First-principles data

Q: What does DD-PBE0 on HSE06 geometries give for the point defect H_i in hexagonal La2O3 (charge 0, spin 1/2, about D3d symmetry, nucleus: La with 7 O at 2.35 to 2.75 Å, 4.81 Å from the atom with the most spin, mean of 6 alike) (remark: this charge is never the stable one; the isotropic part lacks core polarization)?
A: The isotropic hyperfine constant a_iso of ¹³⁹La is 21.7 MHz and the lanthanum-139 axial hyperfine parameter b (with A∥ = a + 2b) is 3.42 MHz.